Within r2SCAN+rVV10 with HSE06 band edges, H_i in In2Te2Se in Cc (Δμ at the growth limit of lowest defect ΔHf) is found to have a formation energy (EF = Eg/2) of 1.04 eV.